First-principles data

hydroxylated (101) surface of α-cristobalite SiO2, 4.9 OH nm⁻², all single silanols, reaction O-Ni(C5H5)* + H2S → O-Ni(SH)* + CpH (co-reactant's ligand exchange; following O-H* + NiCp2 → O-Ni(C5H5)* + CpH; the grafted Ni is bonded to one O of the surface), A = 1.63 nm² per surface cell by RPBE//r2SCAN+rVV10 (remark: not checked against measurements) → adsorption energy prior to reaction, negative for binding -0.06 eV, overall reaction energy, from separated reactants to separated products 0.40 eV, energy of the separated products relative to the separated reactants, at the best site found 0.31 eV, energy of reaction from isolated reactants to adsorbed products, before any product desorbs -0.42 eV, energy required to desorb the gaseous product 0.83 eV